Computed values

| Crystal | Symmetry | System | Method | Remark | Hole mass (harmonic mean over directions) [m_e] |
|---|---|---|---|---|---|
| In5GaTe2Se4 | Cm | - | r²SCAN+rVV10 | - | 0.152 |
| Sc2Pb4NbBiO12 | Pmm2 | - | r²SCAN | - | 0.721 |
| Sn2Ge2Te3Se | Cm, #8 | - | PBE | doubtful: the gap is so narrow that the bands may be inverted | 0.324 |
| ordered Hf0.5Ti0.5S2 | C2/c, #15 | sheet, 2 layers | r²SCAN+D3(BJ) | - | 0.224 |